Compound & Symmetry & System & Functional & Remark & Result \\
\hline
Cs2RbI3 & Immm & (100) surface, 8.0 Å film & HSE & - & avg. NN distance rNN 3.746 Å; slab thickness between the outermost nuclei 5.410 Å; separation of the closest pair of atoms 3.631 Å \\
Al5NP3As & #44 & (100)-oriented surface, 3.8 Å film & GGA-PBEsol & - & avg. NN distance rNN 2.179 Å; slab thickness between the outermost nuclei 4.670 Å; separation of the closest pair of atoms 1.812 Å \\
EuCo2P2 & I4/mmm & (100) surface, 7.6 Å film & GGA-PBEsol & - & avg. NN distance rNN 2.283 Å; slab thickness between the outermost nuclei 6.111 Å; separation of the closest pair of atoms 2.113 Å \\
copper niobium oxide CuNb2O6 & #2 & (100)-oriented surface, 3.6 Å film & HSE & not the ground state & avg. NN distance rNN 1.838 Å; slab thickness between the outermost nuclei 2.429 Å; separation of the closest pair of atoms 1.786 Å \\
In4PAs3 & R-3m & (11-20) surface, 4.0 Å film & r²SCAN & - & avg. NN distance rNN 2.575 Å; slab thickness between the outermost nuclei 2.431 Å; separation of the closest pair of atoms 2.521 Å \\
GaSe & C2/m & sheet, 2 layers & r²SCAN+D3(BJ) & - & avg. NN distance rNN 2.437 Å; thickness between the outermost atoms 12.34 Å; mean interlayer d-spacing 7.120 Å \\
V-Cu compound VCu2 & #139 & (101)-oriented surface, 9.8 Å film & r²SCAN & - & avg. NN distance rNN 2.449 Å; slab thickness between the outermost nuclei 8.882 Å; separation of the closest pair of atoms 2.375 Å \\
Mg-Zr compound Mg3Zr4 & - & (101)-oriented film, about 9 Å thick ({771} on the underlying cubic axes), with Li for the outermost Mg & GGA-PBEsol & - & avg. NN distance rNN 2.947 Å; thickness between the outermost atoms 8.209 Å; substituent–host NN distance in the slab 2.988 Å \\
Pt5Au & P4/mmm & (110) surface, 3.9 Å film & r²SCAN & - & avg. NN distance rNN 2.722 Å; slab thickness between the outermost nuclei 2.103 Å; separation of the closest pair of atoms 2.687 Å \\
Fe & #225 & (111)-oriented surface, 5.9 Å film & GGA-PBEsol & - & avg. NN distance rNN 2.388 Å; slab thickness between the outermost nuclei 3.884 Å; separation of the closest pair of atoms 2.388 Å \\
yttrium manganese iron silicide YMnFeSi2 & #119 & (100)-oriented surface, 7.7 Å film & GGA-PBEsol & - & avg. NN distance rNN 2.415 Å; slab thickness between the outermost nuclei 6.011 Å; separation of the closest pair of atoms 2.263 Å \\
titanium manganese antimonide TiMnSb & #129 & (100)-oriented surface, 4.1 Å film & GGA-PBEsol & - & avg. NN distance rNN 2.234 Å; slab thickness between the outermost nuclei 2.578 Å; separation of the closest pair of atoms 2.067 Å \\